Calculated properties

## amorphous indium-zinc oxide (1:3 In:Zn), O atom (bonded to 2 In and 2 Zn; 3.01 Å from the defect) at an O vacancy holding two H (charge 0; as two H on metals; the missing O was bonded to 1 In and 3 Zn; nearest metals Zn at 2.1 Å, Zn at 2.1 Å, Zn at 2.3 Å, In at 2.3 Å and Zn at 3.2 Å)
HSE06 on r²SCAN geometries results
remark: such values missed their lab check; a learned potential made the glass
nuclear quadrupole coupling constant C_Q of ¹⁷O: 3.85 MHz

## low-density amorphous InGaZnO4 (mass density 5.53 g/cm³) containing an H_i defect, 168-atom supercell, sample 3
HSE06 results
remark: a learned potential made the glass; the activation energy is too high, to judge by measurements; the highest saddle's energy is only estimated
long-range Em from the lowest-energy site in the +1 charge state: 1.43 eV

## the reaction Ti(NH)Cl2* → Ti(NH)Cl* + Cl* on N/Ti-terminated TiN(100)
harmonic transition-state theory on RPBE//rev-vdW-DF2 results
log10 k_fwd (s⁻¹) at 200 °C: 0.0
log10 k_fwd (s⁻¹) at 300 °C: 2.3
log10 k_fwd (s⁻¹) at 400 °C: 3.8
300 °C reverse rate constant per site at unit coverages, log10(k/s⁻¹): 9.2

## alpha-NaHg, geometry optimized at the r²SCAN level, axis convention c < a < b
r2SCAN results
(ρ₀λ)_a, constant mean free path: 15.4 ×10⁻¹⁶ Ω m²
(ρ₀λ)_b, constant mean free path: 32.6 ×10⁻¹⁶ Ω m²
ρλ along the c axis at constant λ: 14.0 ×10⁻¹⁶ Ω m²
ρλ (constant λ, from direction-averaged σ): 18.0 ×10⁻¹⁶ Ω m²